Computed values

When I substituting for Se (site 3 of 3) in trigonal Mo₂SSe₃ (space group P3m1) (substitution level 1/12) is calculated with PET-OMat-S+D3(BJ) (machine-learned potential), the substitution energy E_sub is 0.97 eV.
We ran PBEsol+D3 on a 2D sheet of rhombohedral SbGaSe₂Te (space group R3m) (thickness 1 layer) (remark: doubtful: it includes the strain energy of another functional's geometry) and found that its cleaving energy is 0.50 J/m2.
When Cl substituting for S in trigonal Be₃CS (space group P3m1) (doped with 16.7% chlorine, biaxially strained by -1.2% in the ordered crystal's own (0001) plane) is calculated with PBE+D3(BJ), the unit-cell edge length a is 3.085 Å.
We ran HSEsol on tetragonal RbCuTe (space group P4/nmm) and found that its theoretical minimum direct energy gap is 1.453 eV.
We ran PBEsol+D3 on trigonal InGaS₂ (space group P3̄m1) and found that its orientationally averaged effective hole mass (harmonic average) is 0.343 m_e.
We ran revTPSS on the (112̄0) surface plane of wurtzite CdSe (film 8.6 angstroms in thickness) and found that its electron affinity χ is 4.14 eV. Experiment gives CdSe (P63mc) an electron affinity of 4.95 eV (approximate value).
We ran PBEsol+D3(BJ) on the (0001) surface plane of rhombohedral Ti₂O₃ (space group R3̄c) (film 11.5 angstroms in thickness) and found that its density of electronic states g(E) within roughly 0.2 eV on either side of the Fermi level is 0.859 states/eV per atom.
We ran GGA-PBEsol on neutral Se on the Mg site in a sheet of MgNSe₃ (30 atoms per supercell, pure elements as reference) and found that its E_form is 2.83 eV.
We ran r²SCAN on Ba substituting for Cs in CsHg2 (space group Fd-3m) (1 in 8) (remark: doubtful) and found that its substitution energy E_sub is -0.42 eV.
We ran GGA-PBEsol on neutral Ge on the Co site in FeSi-type CoGe (calculated in a cell of 32 atoms) and found that its largest atomic shift in the host crystal is 0.174 Å.
When a neutral Se monovacancy (site 4 of 6) in trigonal WMo₃S₂Se₆ (space group P3m1) (calculated in a cell of 36 atoms) is calculated with HSE06@PBE, the theoretical largest eigenvalue gap in the neighborhood of the Fermi level is 0.846 eV and the theoretical HOMO-LUMO energy gap ΔEHL is 0.846 eV.
When a 2D sheet of monoclinic Pt₃S₂Se₄ (space group C2/m) (2-layer) is calculated with LDA, the theoretical minimum direct energy gap is 0.386 eV.
We ran PBEsol0 on tetragonal Al₄SbAs₂P (space group P4̄2m) (remark: doubtful: it includes the strain energy of another functional's geometry) and found that its ΔE_mix vs. P4̄3m Al₄As₃P and P4̄3m Al₄Sb₃P is 21.89 meV/atom.
When triclinic Ca₂Al₇GaO₁₄ (space group P1) is calculated with GGA-PBE (remark: doubtful), the orientationally averaged effective hole mass (harmonic average) is 1.734 m_e.
We ran HSE06@PBE on rhombohedral In₃AlO₆ (space group R3) and found that its theoretical largest eigenvalue gap in the neighborhood of the Fermi level is 3.526 eV and its theoretical HOMO-LUMO energy gap ΔEHL is 3.526 eV.
We ran GGA-PBEsol on N substituting for O (1-fold site) in rhombohedral Ga₃PO₇ (space group R3m) (substitution level 1/21) and found that its unit-cell edge length a is 7.935 Å, its c-axis length is 6.779 Å, its average distance from the dopant site to its nearest neighbor is 1.638 Å and its relative change in volume per atom is 0.680 %.
We ran GGA-PBEsol on the (110) surface plane of tetragonal Fe₂CoNi₂ (space group I4/mmm) (film 7.0 angstroms in thickness) and found that its specific surface energy is 2.76 J/m2.
We ran PBE+D3(BJ) on a sheet of GaS (space group R-3m) (2 layers) and found that its electron affinity χ is 3.83 eV.
When orthorhombic Fe₂CoAg (space group Pmmm) is calculated with GGA-PBE (remark: without LO-TO splitting), the top zone-centre optical mode is 238 1/cm.
When the (111) surface of fluorite-type PtSn2 (space group Fm-3m) (3.8 Å film) is calculated with LDA, the specific surface energy is 0.81 J/m2.
When a neutral C monovacancy (site 3 of 3) in monoclinic NaLiC₂ (space group C2) (24 atoms per supercell, pure elements as reference) is calculated with MACE-MPA-0 (machine-learned potential), the E_form is 3.12 eV.
We ran rVV10 on a 2D sheet of alpha-GeS (2-layer) and found that its cleaving energy is 0.53 J/m2.
We ran HSE on the (100) surface plane of orthorhombic Ge₅Si (space group Imm2) (4.0-Å-thick slab passivated with hydrogen) and found that its ionization energy is 5.39 eV.
We ran LDA on the (112̄0) surface plane of trigonal SnC (space group P3m1) (film 3.5 angstroms in thickness) and found that its electron affinity χ is 4.15 eV.